Simulation summary

As3Sc4Se in Pm-3m, No. 221 was studied in r2SCAN+rVV10, where its volume equals 20.2 Å³/atom. Within r2SCAN+rVV10, Al3InSb4 in P-43m, No. 215 is found to have a mass density of 4.66 g/cm^3, a ΔE vs. competing phases of 6 meV/atom and an energy of cohesion of 3.36 eV per atom. Within r²SCAN, Ag2HgSiTe4 in I-4, No. 82 is found to have a mass density of 6.26 g/cm^3, a ΔE vs. competing phases of -4 meV/atom and an energy of cohesion of 2.63 eV per atom. Within r2SCAN+rVV10, GaNaTe2 in I-42d, No. 122 is found to have a magnetization M of 0.00 μB/atom.